Simulation summary

Compound & Space group & System & Functional & Remark & Result \\
\hline
Ti2PdSi2 & C2/m & neutral Ti vacancy (site 1 of 2), 30-atom cell & PBEsol & - & density of states within about 0.4 eV of the Fermi level 0.610 states/eV per atom \\
AgPd$_2$W & P4/mmm & - & PBEsol & - & density of states within about 0.4 eV of the Fermi level 0.534 states/eV per atom \\
Hf2TaNbC4 & R-3m & neutral Ta vacancy, 32-atom cell & r²SCAN & doubtful: the average over energy may be far from the value at the Fermi level itself, and can even change the other way & density of states within about 0.4 eV of the Fermi level 0.267 states/eV per atom \\
In$_4$Ni$_4$Ca$_3$ & I-43m & - & r²SCAN & - & density of states within about 0.4 eV of the Fermi level 0.577 states/eV per atom \\
gamma-Nb4N3 & I4/mmm & Co substituting for Nb (5-fold site), 1 in 20 & PBEsol & - & density of states within about 0.4 eV of the Fermi level 0.432 states/eV per atom; spin polarisation near the Fermi level -3.54 %; net spin moment of the cell 2.112 μB; largest spin moment on one atom 1.756 μB \\
Al$_{10}$Nb$_3$Ti$_3$ & Cmmm & - & r²SCAN+rVV10 & - & density of states within about 0.4 eV of the Fermi level 0.484 states/eV per atom \\
NiRhScY & F-43m & Zr atom occupying a Sc lattice site (Zr$_{\mathrm{Sc}}$), site fraction 1/8 & HSE12s & - & density of states within about 0.4 eV of the Fermi level 0.510 states/eV per atom \\
GaPdRhBa$_2$ & P4/nmm & neutral vacancy on the Ga sublattice (V$_{\mathrm{Ga}}$), calculated in a cell of 30 atoms & r²SCAN+SOC & - & density of states within about 0.4 eV of the Fermi level 0.458 states/eV per atom \\
NiBa$_3$O$_5$ & I4/mcm & F atom occupying an O lattice site (F$_{\mathrm{O}}$) (next to 6 Ba), site fraction 1/20 & r²SCAN+rVV10 & - & density of states within about 0.4 eV of the Fermi level 0.364 states/eV per atom; spin polarisation near the Fermi level -59.59 %; net spin moment of the cell 14.99 μB; largest spin moment on one atom 1.961 μB \\
Ru5Sn7 & I4mm & Bi substituting for Sn (site 3 of 3), 4.76% Bi & r²SCAN & doubtful: the average over energy may be far from the value at the Fermi level itself, and can even change the other way & density of states within about 0.4 eV of the Fermi level 0.664 states/eV per atom \\
Pd$_2$Si & P31m & Pt atom occupying a Pd lattice site (Pt$_{\mathrm{Pd}}$) (4-fold site), site fraction 1/18 & r²SCAN+rVV10 & - & density of states within about 0.4 eV of the Fermi level 0.211 states/eV per atom \\
Sn$_2$AgLa$_8$ & C2/m & - & TM & - & density of states within about 0.4 eV of the Fermi level 1.219 states/eV per atom \\
PtBa$_2$Si & Amm2 & - & mBEEF & - & density of states within about 0.4 eV of the Fermi level 0.551 states/eV per atom \\
Al$_2$PtCa & R3m & Cd atom occupying a Ca lattice site (Cd$_{\mathrm{Ca}}$), site fraction 1/8 & HSE06 & doubtful & density of states within about 0.4 eV of the Fermi level 0.299 states/eV per atom \\
RhEuSi$_3$ & I4mm & neutral vacancy on the Si sublattice (V$_{\mathrm{Si}}$) (4-fold site), calculated in a cell of 25 atoms & r²SCAN & - & density of states within about 0.4 eV of the Fermi level 1.218 states/eV per atom; spin polarisation near the Fermi level 71.39 %; net spin moment of the cell 33.79 μB; largest spin moment on one atom 6.383 μB \\
Al$_3$Pd$_4$Ti & R-3m & Ge atom occupying an Al lattice site (Ge$_{\mathrm{Al}}$) (site 1 of 2), site fraction 1/12 & mBEEF & - & density of states within about 0.4 eV of the Fermi level 0.469 states/eV per atom \\
SnIn$_5$ & R32 & - & HSE06 & doubtful & density of states within about 0.4 eV of the Fermi level 0.484 states/eV per atom \\
Fe2Co3Ni4 & C2/m & - & HISS & - & density of states within about 0.4 eV of the Fermi level 0.244 states/eV per atom; spin polarisation near the Fermi level -26.80 %; largest spin moment on one atom 3.351 μB \\
ZnPd$_{14}$Sc & P4/mmm & neutral B interstitial (B$_{\mathrm{i}}$), calculated in a cell of 32 atoms & PBEsol & - & density of states within about 0.4 eV of the Fermi level 0.953 states/eV per atom \\
AuFeSc$_2$ & P4/mmm & neutral Au on the Fe site (Au$_{\mathrm{Fe}}$), calculated in a cell of 32 atoms & r²SCAN & - & density of states within about 0.4 eV of the Fermi level 0.542 states/eV per atom \\
SnCu$_4$Au & F-43m & neutral Au on the Sn site (Au$_{\mathrm{Sn}}$), calculated in a cell of 24 atoms & r²SCAN+D3(BJ) & - & density of states within about 0.4 eV of the Fermi level 0.333 states/eV per atom \\
Pd$_2$Ca$_2$Si & Fdd2 & Sc atom occupying a Ca lattice site (Sc$_{\mathrm{Ca}}$), site fraction 1/12 & r²SCAN & - & density of states within about 0.4 eV of the Fermi level 0.447 states/eV per atom \\
CoPt9Pd2 & P4/mmm & Ru substituting for Co, 1 in 4 & r²SCAN+rVV10 & not the ground state & density of states within about 0.4 eV of the Fermi level 1.226 states/eV per atom; spin polarisation near the Fermi level -5.48 %; largest spin moment on one atom 2.334 μB \\
Sr14CaMg & P4/mmm & neutral H interstitial, 32-atom cell & HSE06 & - & density of states within about 0.4 eV of the Fermi level 0.987 states/eV per atom \\